unmodified cobalt (0001), ordered monolayer of the amine C8H19N (R-NH2 → RNH2*, R = octyl), coverage 3.81 molecules nm⁻², 1 per surface cell | r2SCAN+rVV10 on rev-vdW-DF2 geometries (remark: not checked against measurements; uncertain by about 0.2 μB) | change in the ferromagnetic slab's spin moment on coating: -0.1 μB per molecule